First-principles data

r²SCAN + harmonic transition-state theory gives H hopping between interstitial positions in pentatitanium trisilicide (P6₃/mcm) (no tunneling, direction unspecified) (remark: not checked against measurements) a diffusion coefficient ratio D(²H)/D(¹H) at 100 °C of 1.22, a diffusion coefficient ratio D(²H)/D(¹H) at 400 °C of 0.88 and a diffusion coefficient ratio D(²H)/D(¹H) at 800 °C of 0.78.